Calculated properties

According to RPBE//rev-vdW-DF2, C2H2 on Ru(10-15) (remark: the same calculation in rev-vdW-DF2 missed its lab check) has an E_ads (negative if bound) of -2.45 eV and an E_f (vs. CH4(g), H2(g)) of 2.09 eV.
At the rev-vdW-DF2//r²SCAN+rVV10 level, CH2 precursor or reactant on a fluorinated α-Al2O3(0001) surface with 15.3 bridging fluorine atoms per nm² (associative (non-dissociative) adsorption at 0.73 nm⁻²) (remark: not checked against measurements; at best metastable, as a reacted form is lower in r2SCAN+rVV10; a bond of the surface opens) shows an adsorption energy E_ads (negative = exothermic) of -0.43 eV.
According to rev-vdW-DF2//r²SCAN+rVV10, ClF3 adsorption on OH- and H-covered Si(100)-2×1, one OH and one H per dimer, all OH on the same side of the row (associative (non-dissociative) adsorption at 0.85 nm⁻²) (remark: not checked against measurements; at best metastable, as a reacted form is lower in r2SCAN+rVV10) has an adsorption energy E_ads (negative = exothermic) of -0.76 eV.
At the ωB97M-V//r²SCAN+rVV10 level, 2,2,6,6-tetramethyl-3,5-heptanedione (enol) adsorbed on dried amorphous SiO2, with strained, exposed Si and 1.4 free OH per nm² (coverage 0.34 per nm², intact) (remark: the same calculation in r2SCAN+rVV10 missed its lab check; one small patch, and a learned potential made the glass; the surface is metastable, as it has a lower form) shows an adsorption energy E_ads (negative = exothermic) of -2.01 eV.
According to rev-vdW-DF2, MoOCl4 on NH-precovered Mo(110) (10.7 NH/nm²) (in-plane cell area 1.12 nm²) (remark: this method missed its lab check on clean surfaces; the layer rearranges into a higher form than its reference, and a lower one may exist) has an E_ads (negative if bound) of -3.39 eV.
According to r²SCAN+rVV10//rev-vdW-DF2, surface-bound HN(CH3)2 on aluminum-terminated Al3Ti(110) (remark: the same calculation in rev-vdW-DF2 missed its lab check) has an E_ads (negative if bound) of -1.23 eV and an E_f [CH4(g)/NH3(g)/H2(g) reference] of 0.88 eV.
According to vdW-DF2, benzaldehyde adsorbed on bare θ-TaN(0001), ending in Ta (associative (non-dissociative) adsorption at 1.12 nm⁻²) (remark: the same calculation in r2SCAN+rVV10 missed its lab check; the surface is metastable, as it has a lower form) has an adsorption energy E_ads (negative = exothermic) of -3.12 eV.
According to RPA@PBEsol//r²SCAN+rVV10, AlMe2Cl adsorbed on fluorinated monoclinic ZrO2(-111), with 18.0 F per nm² (associative (non-dissociative) adsorption at 0.75 nm⁻²) (remark: not checked against measurements; counts from the monomer, though the vapour can be largely dimers; the surface is metastable, as it has a lower form; at best metastable, as a reacted form is lower in r2SCAN+rVV10; a bond of the surface opens) has an adsorption energy E_ads (negative = exothermic) of -1.30 eV.
According to RPBE-D3//r²SCAN+rVV10, SiH(NMe2)3 adsorbed on bare monoclinic HfO2(-111) (associative (non-dissociative) adsorption at 0.76 nm⁻²) (remark: not checked against measurements) has an adsorption energy E_ads (negative = exothermic) of -1.52 eV.
At the RPBE-D3//r²SCAN+rVV10 level, Si(OEt)4 adsorbed on bare InP(110) (associative (non-dissociative) adsorption at 0.68 nm⁻²) (remark: the same calculation in r2SCAN+rVV10 missed its lab check) shows an adsorption energy E_ads (negative = exothermic) of -1.01 eV.
At the HSE06-D3//r²SCAN+rVV10 level, SiH3(NEt2) adsorbed on bare Ge(100), with buckled dimers (p(2×2)) (coverage 0.78 per nm², intact) (remark: the same calculation in r2SCAN+rVV10 missed its lab check) shows an adsorption energy E_ads (negative = exothermic) of -1.54 eV.
At the optB88-vdW//rev-vdW-DF2 level, cyclo[CH(SiCl3)CHCHCHCH] adsorbed on Si-terminated C49-TiSi2(021) (axes a < c < b) (remark: the same calculation in rev-vdW-DF2 missed its lab check) shows an E_ads (negative if bound) of -1.26 eV and a formation energy referenced to gas-phase HCl, SiH4, CH4 and H2 of 2.06 eV.
According to ωB97M-V//r²SCAN+rVV10, Mo(C6H6)2 adsorbed on β-Si3N4(0001) carrying 6.0 F atoms and 6.0 NH groups per square nanometre (associative (non-dissociative) adsorption at 0.67 nm⁻²) (remark: not checked against measurements) has an adsorption energy E_ads (negative = exothermic) of -0.60 eV.
At the HSE06-D3//r²SCAN+rVV10 level, SiH2I2 adsorbed on bare Si0.5Ge0.5(100), with buckled dimers (p(2×2)) (coverage 0.82 per nm², intact) (remark: the same calculation in r2SCAN+rVV10 missed its lab check; one random arrangement of the alloy; at best metastable, as a reacted form is lower in r2SCAN+rVV10) shows an adsorption energy E_ads (negative = exothermic) of -1.08 eV.
At the HSE06-D3//r²SCAN+rVV10 level, AlCl3 adsorbed on bare zinc-blende ZnS(110) (associative (non-dissociative) adsorption at 0.82 nm⁻²) (remark: the same calculation in r2SCAN+rVV10 missed its lab check; counts from the monomer, though the vapour can be largely dimers) shows an adsorption energy E_ads (negative = exothermic) of -2.22 eV.
At the r²SCAN+rVV10 level, TaF5 adsorbed on the hydroxylated anatase TiO2 (001) surface (4.7 terminal OH nm⁻²) (associative (non-dissociative) adsorption at 0.78 nm⁻²) (remark: not checked against measurements; partly dissociated, with a bond stretched by over 18%; the real surface's reconstruction is left out; counts from the monomer, though the vapour can be largely dimers; a bond of the surface opens) shows an adsorption energy E_ads (negative = exothermic) of -2.30 eV.
According to ωB97M-V//r²SCAN+rVV10, adsorbed SF6 on an isolated S-deficient MoS2 monolayer, one out of every 16 upper-face S atoms being absent (associative (non-dissociative) adsorption at 0.72 nm⁻²) (remark: not checked against measurements) has an adsorption energy E_ads (negative = exothermic) of -0.32 eV.
According to r²SCAN+rVV10//rev-vdW-DF2, CH3CH(CH3)OH on Cu(111) (remark: the same calculation in rev-vdW-DF2 missed its lab check) has an E_ads (negative if bound) of -0.72 eV and an E_f [CH4(g)/H2O(g)/H2(g) reference] of 1.65 eV.
According to ωB97M-V//r²SCAN+rVV10, N2O adsorbed on hydroxylated wurtzite ZnO(10-10), with 3.0 terminal OH, 3.0 bridging OH and 3.0 H2O per nm² (coverage 0.75 per nm², intact) (remark: not checked against measurements) has an adsorption energy E_ads (negative = exothermic) of -0.33 eV.